| crystal | case | functional | remark | ΔBE (Si 2p, same atom, with defect minus without) [eV] |
|---|---|---|---|---|
| SiO₂ on (001)-oriented Si | Si atom (bonded to 3 O at 1.62 to 1.63 Å and 1 Si at 2.48 Å; 1.2 Å from the defect's centre; 4.9 Å into the amorphous SiO2 from the interface) at an O vacancy (charge 0; 3.9 Å into the amorphous SiO2 from the interface) in a stack | r²SCAN ΔSCF on HSE06 geometries | atoms' shifts narrowly missed their lab check; one small model of the interface; the frozen core made Si's shifts 12% too large in test molecules | -0.65 |